LiSAF (LiSAF) / r2SCAN meta-GGA / specific isochoric heat capacity c<sub>v</sub> at T = 298 K 0.770 J g⁻¹ K⁻¹